Computed values

Calculations on oxygen interstitial defect in amorphous In-Ga-Zn oxide of metal composition In:Ga:Zn = 1:1:2 (at a site where it rests at charge 0 as a peroxide ion, with O bonded to Zn at 1.98 Å, In at 2.30 Å, In at 2.33 Å, and O bonded to Zn at 2.05 Å, Zn at 2.30 Å, Fermi level at the conduction band minimum, against ½O2) with HISS (remark: a learned potential made the glass; not checked against measurements, and a related check on crystals missed; one site in one model) yield an energy of formation for charge state 0 of 0.90 eV and an energy of formation for charge state -2 of -2.61 eV.
With r²SCAN+rVV10//rev-vdW-DF2, we obtain for Ru(tmm)(CO)2 adsorbed on Ru(10-15) (tmm: trimethylenemethane) (remark: the same calculation in rev-vdW-DF2 missed its lab check) a formation energy referenced to solid Ru and gas-phase CH4, H2O and H2 of 4.31 eV.
Calculations on Ta(CH3)Cl adsorbed on Al-terminated Al3Ta(110) with rev-vdW-DF2 (remark: this method missed its lab check) yield a formation energy referenced to solid Ta and gas-phase CH4, HCl and H2 of -0.23 eV.
With HISS, we obtain for fluorine interstitial (F_i) in amorphous In-Zn oxide with In:Zn = 5:1 (at a site where it rests at charge -1 as a fluoride ion, with F bonded to In at 2.12 Å, In at 2.19 Å, In at 2.35 Å, Fermi level at the conduction band minimum, against ½F2) (remark: a learned potential made the glass; not checked against measurements; one site in one model) an energy of formation for charge state -1 of -3.87 eV.